First-principles data

With harmonic transition-state theory on RPBE//rev-vdW-DF2, we obtain for the reaction Ir(CH2CHCHCH2)(Cp)* → Ir(cyclo[CCHCHCHCH])(CH2CHCHCH2)* + H* on Ir(211) precovered with 7.7 O per nm² (1.82 nm² surface supercell) (remark: may be too fast, as any rise to the separated fragments isn't counted) a log10(reaction probability per collision from the gas) at 300 °C, site blocking by the layer ignored of -23.2.

With harmonic transition-state theory on RPBE//rev-vdW-DF2, we obtain for the reaction MoO2Cl2* → MoO2Cl* + Cl* on Mo(110) precovered with 14.3 Al per nm² (1.12 nm² cell) (remark: may be too fast, as any rise to the separated fragments isn't counted) a reactive sticking coefficient at 300 °C (log10) of 0.0.

With harmonic transition-state theory on RPBE//rev-vdW-DF2, we obtain for the reaction (CH3)2NNH2* → CH3N(CH2)NH2* + H* on Ru(0001) precovered with 1.9 (Cp) per nm² (1.59 nm² cell) (remark: any barrier to entering the layer is left out; may be too fast, as any rise to the separated fragments isn't counted) a log10(reaction probability per collision from the gas) at 300 °C, site blocking by the layer ignored of -13.8.

Calculations on the surface reaction RhCl(CO)2(ads) → RhCl(CO)(ads) + CO(ads) on CH3-covered Rh(111) (6.0 CH3 per nm²) (1.01 nm² surface supercell) with harmonic transition-state theory on rev-vdW-DF2 (remark: this method missed its lab check on clean surfaces' barriers; the barrier may be too high, as the path starts above the reactants' lowest state; the layer rearranges into a higher form than its reference, and a lower one may exist; the search may have missed a lower arrangement of the layer; any barrier to entering the layer is left out; may be too fast, as any rise to the separated fragments isn't counted) yield a log10(reaction probability per collision from the gas) at 300 °C, site blocking by the layer ignored of 0.0.